Sr2MgSnO6 (space group Fm-3m) was studied in G0W0@r2SCAN, where its reduction in band dispersion at E_F by G₀W₀ corrections to r²SCAN equals 12 %, its occupied quasiparticle bandwidth from one-shot GW on r2SCAN equals 5.38 eV and its G_0W_0(r²SCAN) QP spectral weight Z at the Fermi energy equals 0.47.
Within G0W0@r2SCAN, RbHgCdF₆ (space group F4̄3m) is found to have a reduction in band dispersion at E_F by G₀W₀ corrections to r²SCAN of -1 %, an occupied quasiparticle bandwidth from one-shot GW on r2SCAN of 7.03 eV and a G_0W_0(r²SCAN) QP spectral weight Z at the Fermi energy of 0.50.
LiNb₂O₄ (space group P3̄m1) was studied in G0W0@r2SCAN, where its reduction in band dispersion at E_F by G₀W₀ corrections to r²SCAN equals 0.00 %, its occupied quasiparticle bandwidth from one-shot GW on r2SCAN equals 0.60 eV and its G_0W_0(r²SCAN) QP spectral weight Z at the Fermi energy equals 0.57.
TlBi2Te3 (space group P-3m1) was studied in G0W0@r2SCAN, where its reduction in band dispersion at E_F by G₀W₀ corrections to r²SCAN equals -2 %, its occupied quasiparticle bandwidth from one-shot GW on r2SCAN equals 6.99 eV and its G_0W_0(r²SCAN) QP spectral weight Z at the Fermi energy equals 0.74.
LiSn₂S₄ (space group Fd3̄m) was studied in G0W0@r2SCAN, where its reduction in band dispersion at E_F by G₀W₀ corrections to r²SCAN equals 0.00 %, its occupied quasiparticle bandwidth from one-shot GW on r2SCAN equals 0.94 eV and its G_0W_0(r²SCAN) QP spectral weight Z at the Fermi energy equals 0.64.